Simulation summary

IrGa3 in P42/mnm, (100) surface, 6.5 Å film; DFT (r2SCAN); work function: 4.30 eV